DFT results

Ta4Nb4V (I4/mmm) was studied in r²SCAN, where its Drude plasma frequency equals 5.08 eV, its root-mean-square Fermi velocity equals 3.99 ×10⁵ m/s, its ρ0 × λ equals 8.34 ×10⁻¹⁶ Ω m², its minimum plasma energy ħω_p equals 4.30 eV, its plasma frequency along the direction where it is highest equals 6.37 eV and its resistivity × MFP along the best axis equals 5.28 ×10⁻¹⁶ Ω m².

V5Zn2C3 (R-3m) was studied in r²SCAN, where its Drude plasma frequency equals 2.27 eV, its root-mean-square Fermi velocity equals 2.15 ×10⁵ m/s, its ρ0 × λ equals 22.8 ×10⁻¹⁶ Ω m², its minimum plasma energy ħω_p equals 1.72 eV, its plasma frequency along the direction where it is highest equals 2.50 eV and its resistivity × MFP along the best axis equals 18.8 ×10⁻¹⁶ Ω m².

Sc4MnZn3 (P4/mmm) was studied in r²SCAN, where its Drude plasma frequency equals 3.86 eV, its root-mean-square Fermi velocity equals 3.43 ×10⁵ m/s, its ρ0 × λ equals 13.0 ×10⁻¹⁶ Ω m², its minimum plasma energy ħω_p equals 3.20 eV, its plasma frequency along the direction where it is highest equals 4.16 eV and its resistivity × MFP along the best axis equals 11.1 ×10⁻¹⁶ Ω m².

Within r²SCAN, YRh2In (Fm-3m) is found to have a Drude plasma frequency of 3.00 eV, a root-mean-square Fermi velocity of 5.09 ×10⁵ m/s and a ρ0 × λ of 32.8 ×10⁻¹⁶ Ω m².

MgHfZn6 (Amm2) was studied in r²SCAN, where its Drude plasma frequency equals 4.81 eV, its root-mean-square Fermi velocity equals 6.76 ×10⁵ m/s, its ρ0 × λ equals 15.2 ×10⁻¹⁶ Ω m², its minimum plasma energy ħω_p equals 4.34 eV, its plasma frequency along the direction where it is highest equals 5.43 eV and its resistivity × MFP along the best axis equals 11.7 ×10⁻¹⁶ Ω m².

Within r²SCAN, YFeC2 (Cc) is found to have a Drude plasma frequency of 0.97 eV, a root-mean-square Fermi velocity of 1.94 ×10⁵ m/s, a ρ0 × λ of 113 ×10⁻¹⁶ Ω m², a minimum plasma energy ħω_p of 0.58 eV, a plasma frequency along the direction where it is highest of 1.15 eV and a resistivity × MFP along the best axis of 79.9 ×10⁻¹⁶ Ω m².

Within r²SCAN, CaNi2GeSi (I4mm) is found to have a Drude plasma frequency of 5.29 eV, a root-mean-square Fermi velocity of 5.44 ×10⁵ m/s, a ρ0 × λ of 9.84 ×10⁻¹⁶ Ω m², a minimum plasma energy ħω_p of 5.29 eV, a plasma frequency along the direction where it is highest of 5.30 eV and a resistivity × MFP along the best axis of 9.13 ×10⁻¹⁶ Ω m².

Within r²SCAN, Hf2Mn3Ni (R-3m) is found to have a Drude plasma frequency of 3.50 eV, a root-mean-square Fermi velocity of 3.24 ×10⁵ m/s, a ρ0 × λ of 14.4 ×10⁻¹⁶ Ω m², a minimum plasma energy ħω_p of 3.34 eV, a plasma frequency along the direction where it is highest of 3.79 eV and a resistivity × MFP along the best axis of 12.6 ×10⁻¹⁶ Ω m².

Within r²SCAN, Zr4V4Ni3Ru (Amm2) is found to have a Drude plasma frequency of 2.13 eV, a root-mean-square Fermi velocity of 1.83 ×10⁵ m/s, a ρ0 × λ of 22.2 ×10⁻¹⁶ Ω m², a minimum plasma energy ħω_p of 1.37 eV, a plasma frequency along the direction where it is highest of 2.52 eV and a resistivity × MFP along the best axis of 16.7 ×10⁻¹⁶ Ω m².

Within r²SCAN, La4AgIn12 (Im-3m) is found to have a Drude plasma frequency of 3.58 eV, a root-mean-square Fermi velocity of 5.20 ×10⁵ m/s and a ρ0 × λ of 22.2 ×10⁻¹⁶ Ω m².

MgPdAgIn (F-43m) was studied in r²SCAN, where its Drude plasma frequency equals 8.19 eV, its root-mean-square Fermi velocity equals 12.6 ×10⁵ m/s and its ρ0 × λ equals 9.32 ×10⁻¹⁶ Ω m².

Within r²SCAN, Ca6Ag2Al (Fmmm) is found to have a Drude plasma frequency of 2.85 eV, a root-mean-square Fermi velocity of 4.29 ×10⁵ m/s, a ρ0 × λ of 28.5 ×10⁻¹⁶ Ω m², a minimum plasma energy ħω_p of 2.12 eV, a plasma frequency along the direction where it is highest of 3.85 eV and a resistivity × MFP along the best axis of 17.3 ×10⁻¹⁶ Ω m².

Within r²SCAN+rVV10, Rb2BaInAs2 (Pmc2_1) is found to have a Drude plasma frequency of 1.67 eV, a root-mean-square Fermi velocity of 3.99 ×10⁵ m/s, a ρ0 × λ of 72.2 ×10⁻¹⁶ Ω m², a minimum plasma energy ħω_p of 0.44 eV, a plasma frequency along the direction where it is highest of 2.50 eV and a resistivity × MFP along the best axis of 32.8 ×10⁻¹⁶ Ω m².

Within r²SCAN, BaRu2O8 (C2/m) is found to have a Drude plasma frequency of 0.83 eV, a root-mean-square Fermi velocity of 0.92 ×10⁵ m/s, a ρ0 × λ of 71.8 ×10⁻¹⁶ Ω m², a minimum plasma energy ħω_p of 0.48 eV, a plasma frequency along the direction where it is highest of 1.07 eV and a resistivity × MFP along the best axis of 45.3 ×10⁻¹⁶ Ω m².

Within r²SCAN, Hf3CuGa3 (C2/m) is found to have a Drude plasma frequency of 2.84 eV, a root-mean-square Fermi velocity of 2.91 ×10⁵ m/s, a ρ0 × λ of 19.7 ×10⁻¹⁶ Ω m², a minimum plasma energy ħω_p of 2.71 eV, a plasma frequency along the direction where it is highest of 3.06 eV and a resistivity × MFP along the best axis of 16.4 ×10⁻¹⁶ Ω m².

WPd12Ga3 (P4/mmm) was studied in r²SCAN, where its Drude plasma frequency equals 2.61 eV, its root-mean-square Fermi velocity equals 2.88 ×10⁵ m/s, its ρ0 × λ equals 24.3 ×10⁻¹⁶ Ω m², its minimum plasma energy ħω_p equals 1.63 eV, its plasma frequency along the direction where it is highest equals 2.98 eV and its resistivity × MFP along the best axis equals 19.5 ×10⁻¹⁶ Ω m².

Within r²SCAN, ScIr3B4 (P6_3/m) is found to have a Drude plasma frequency of 2.00 eV, a root-mean-square Fermi velocity of 4.08 ×10⁵ m/s, a ρ0 × λ of 53.9 ×10⁻¹⁶ Ω m², a minimum plasma energy ħω_p of 1.81 eV, a plasma frequency along the direction where it is highest of 2.32 eV and a resistivity × MFP along the best axis of 43.5 ×10⁻¹⁶ Ω m².

Within r²SCAN, ordered Hf0.5Zr0.5Pd (Amm2) is found to have a Drude plasma frequency of 3.51 eV, a root-mean-square Fermi velocity of 4.19 ×10⁵ m/s, a ρ0 × λ of 17.8 ×10⁻¹⁶ Ω m², a minimum plasma energy ħω_p of 3.32 eV, a plasma frequency along the direction where it is highest of 3.78 eV and a resistivity × MFP along the best axis of 15.2 ×10⁻¹⁶ Ω m².

Within r²SCAN, SrNiUS4 (P2_1/m) is found to have a Drude plasma frequency of 1.94 eV, a root-mean-square Fermi velocity of 2.29 ×10⁵ m/s, a ρ0 × λ of 43.9 ×10⁻¹⁶ Ω m², a minimum plasma energy ħω_p of 0.43 eV, a plasma frequency along the direction where it is highest of 3.17 eV and a resistivity × MFP along the best axis of 21.3 ×10⁻¹⁶ Ω m².

Within r²SCAN, Zr2Ga2Al (C2/m) is found to have a Drude plasma frequency of 3.19 eV, a root-mean-square Fermi velocity of 4.21 ×10⁵ m/s, a ρ0 × λ of 21.2 ×10⁻¹⁶ Ω m², a minimum plasma energy ħω_p of 2.47 eV, a plasma frequency along the direction where it is highest of 3.99 eV and a resistivity × MFP along the best axis of 13.6 ×10⁻¹⁶ Ω m².

Sb2AsSe (Cm) was studied in r²SCAN+rVV10, where its Drude plasma frequency equals 5.21 eV, its root-mean-square Fermi velocity equals 9.41 ×10⁵ m/s, its ρ0 × λ equals 18.4 ×10⁻¹⁶ Ω m², its minimum plasma energy ħω_p equals 4.47 eV, its plasma frequency along the direction where it is highest equals 5.88 eV and its resistivity × MFP along the best axis equals 15.3 ×10⁻¹⁶ Ω m².

Within r²SCAN, Ru2Sn13 (P-1) is found to have a Drude plasma frequency of 3.17 eV, a root-mean-square Fermi velocity of 4.98 ×10⁵ m/s, a ρ0 × λ of 26.2 ×10⁻¹⁶ Ω m², a minimum plasma energy ħω_p of 2.62 eV, a plasma frequency along the direction where it is highest of 3.65 eV and a resistivity × MFP along the best axis of 20.5 ×10⁻¹⁶ Ω m².

Sc4Au3Ge (R-3m) was studied in r²SCAN, where its Drude plasma frequency equals 3.56 eV, its root-mean-square Fermi velocity equals 4.19 ×10⁵ m/s, its ρ0 × λ equals 18.7 ×10⁻¹⁶ Ω m², its minimum plasma energy ħω_p equals 3.54 eV, its plasma frequency along the direction where it is highest equals 3.58 eV and its resistivity × MFP along the best axis equals 18.5 ×10⁻¹⁶ Ω m².

Ba3Ag4In4 (C2/m) was studied in r²SCAN, where its Drude plasma frequency equals 3.37 eV, its root-mean-square Fermi velocity equals 4.76 ×10⁵ m/s, its ρ0 × λ equals 22.2 ×10⁻¹⁶ Ω m², its minimum plasma energy ħω_p equals 2.43 eV, its plasma frequency along the direction where it is highest equals 4.00 eV and its resistivity × MFP along the best axis equals 15.4 ×10⁻¹⁶ Ω m².